K₄Ta₃BiO₁₂ (potassium tantalum bismuth oxide) in Im3̄m, molybdenum-on-tantalum substitution, 1/6 substitution
functional: r2SCAN+D3(BJ)-ATM
substitution energy: 3.7 eV

HfTiV₂Ge₂ (hafnium titanium vanadium germanide) in I4mm, tantalum-on-vanadium substitution, 1/10 substitution
functional: DFT-LDA
remark: doubtful: it includes the strain energy of another functional's geometry
substitution energy: 0.1 eV

Y2BiTe in R-3m, S substituting for Te, 1 in 7
functional: r²SCAN
substitution energy: -0.9 eV

ZnSe (zinc selenide) in R3m, silver-on-zinc substitution (site 1 of 3), 1/12 substitution
functional: PET-OMat-S (machine-learned potential)
substitution energy: 1.6 eV

Zr₃Ir₄ intermetallic in R3̄, gold-on-iridium substitution (14-fold site), 1/16 substitution
functional: LAK
remark: doubtful: it includes the strain energy of another functional's geometry
substitution energy: 0.2 eV

Sb₂S₃ (antimony trisulfide) in P1̄, selenium-on-sulfur substitution (site 1 of 6), 1/24 substitution
functional: r2SCAN+rVV10
substitution energy: 0.2 eV

Ni3Ti-type TiPt₃, strontium-on-titanium substitution (site 2 of 2), 1/12 substitution
functional: HSE
substitution energy: 2.4 eV

hexagonal perovskite Ba₅Nb₄O₁₅, vanadium-on-niobium substitution (6-fold site), 1/4 substitution
functional: r²SCAN
substitution energy: 2.1 eV

MnFe3Ni8 in F222, Mo substituting for Fe (next to 12 Ni), 1 in 9
functional: PET-OMat-S (machine-learned potential)
substitution energy: 0.2 eV

BaSc2S3 in P-3m1, In substituting for Sc, 1 in 8
functional: r²SCAN
substitution energy: 3.6 eV

Ca₃ZnO (calcium zinc oxide) in R3̄m, aluminum-on-zinc substitution, 1/7 substitution
functional: PET-OMat-S (machine-learned potential)
substitution energy: -0.2 eV

TiAl3-type VPt₃, hafnium-on-vanadium substitution, 1/9 substitution
functional: PET-OMat-S (machine-learned potential)
substitution energy: -2.0 eV